Calculations on Sn3SSeTe (C2) (C2 order with 71% unlike pairs) with AM05 (remark: doubtful: it includes the strain energy of another functional's geometry) yield a relative energy E$_{rel}$ (reference: Imm2 ordering) of -0.851 meV/atom.
With r2SCAN, we obtain for CdPb$_2$S$_2$Se (Immm) a relative energy E$_{rel}$ (reference: Imm2 ordering) of 5.549 meV/atom.
With revTPSS, we obtain for Sc$_2$SnSe$_2$Te$_2$ (P1) (remark: doubtful: it includes the strain energy of another functional's geometry) a relative energy E$_{rel}$ (reference: Imm2 ordering) of 11.97 meV/atom.
With PBEsol, we obtain for Na$_3$BrI$_2$ (P1) (Cm order with 56% unlike pairs) a relative energy E$_{rel}$ (reference: Imm2 ordering) of 0.016 meV/atom.
Calculations on Zn$_2$Cd$_2$MgO$_5$ (Cc) with SevenNet-l3i5+D3(BJ) (machine-learned potential) yield a relative energy E$_{rel}$ (reference: Imm2 ordering) of 4.712 meV/atom.
Calculations on HgCdMgS$_3$ (C222$_1$) with r2SCAN+rVV10 (remark: doubtful: it includes the strain energy of another functional's geometry) yield a relative energy E$_{rel}$ (reference: Imm2 ordering) of -0.425 meV/atom.
With r2SCAN, we obtain for Pb$_4$Se$_3$Te (Cmmm) a relative energy E$_{rel}$ (reference: Imm2 ordering) of -6.806 meV/atom.
With LAK, we obtain for W$_2$SSe$_3$ (C2/m) (remark: doubtful: it includes the strain energy of another functional's geometry) a relative energy E$_{rel}$ (reference: Imm2 ordering) of -0.280 meV/atom.
Calculations on Hg3S2Te (Cm) with Stillinger-Weber (force field) yield a relative energy E$_{rel}$ (reference: Imm2 ordering) of 0.000 meV/atom.
Calculations on TaMoTiC$_3$ (C2/m) with RPA@r2SCAN yield a relative energy E$_{rel}$ (reference: Imm2 ordering) of 3.300 meV/atom.
With RPA@r2SCAN, we obtain for SbAs (Pmma) (Pmma order with 33% unlike pairs) a relative energy E$_{rel}$ (reference: Imm2 ordering) of 66.70 meV/atom.
With HSE06, we obtain for UCo2Ni2In (C2221) (remark: doubtful: it includes the strain energy of another functional's geometry) a relative energy E$_{rel}$ (reference: Imm2 ordering) of -11.28 meV/atom.
Calculations on CsTlTcFCl5 (P4mm) with HISS (remark: doubtful: it includes the strain energy of another functional's geometry) yield a relative energy E$_{rel}$ (reference: Imm2 ordering) of -7.192 meV/atom.
With HSE06, we obtain for Pd$_5$Ag$_3$ (C2/m) (C2/m order with 46% unlike pairs) (remark: doubtful: it includes the strain energy of another functional's geometry) a relative energy E$_{rel}$ (reference: Imm2 ordering) of -4.512 meV/atom.
Calculations on CsBH$_2$F$_2$ (P$\bar{4}$m2) (Pmm2 order with 67% unlike pairs) with optB88-vdW (remark: doubtful: it includes the strain energy of another functional's geometry) yield a relative energy E$_{rel}$ (reference: Imm2 ordering) of 5.950 meV/atom.
Calculations on W$_2$Nb$_2$CN$_2$ (P1) with LDA (remark: doubtful: it includes the strain energy of another functional's geometry) yield a relative energy E$_{rel}$ (reference: Imm2 ordering) of -14.78 meV/atom.
Calculations on LiGe$_2$P$_3$ (Cm) with MS2 (remark: doubtful: it includes the strain energy of another functional's geometry) yield a relative energy E$_{rel}$ (reference: Imm2 ordering) of 79.15 meV/atom.
Calculations on Cd2HgMg2S4Se (C2) (C2 order with 56% unlike pairs) with PET-OMAD-S (machine-learned potential) yield a relative energy E$_{rel}$ (reference: Imm2 ordering) of 3.005 meV/atom.
With LAK, we obtain for In$_2$Sc$_2$YN$_5$ (C2/m) (remark: doubtful: it includes the strain energy of another functional's geometry) a relative energy E$_{rel}$ (reference: Imm2 ordering) of -5.704 meV/atom.
With HSE06, we obtain for CsRbCd2SbAs (Amm2) a relative energy E$_{rel}$ (reference: Imm2 ordering) of -3.017 meV/atom.
Calculations on CuZnMg$_5$Ca (C2/c) with BEEF-vdW (remark: doubtful: it includes the strain energy of another functional's geometry) yield a relative energy E$_{rel}$ (reference: Imm2 ordering) of 1.666 meV/atom.
With HSE06, we obtain for PdRb$_2$SSe (Cm) a relative energy E$_{rel}$ (reference: Imm2 ordering) of -0.239 meV/atom.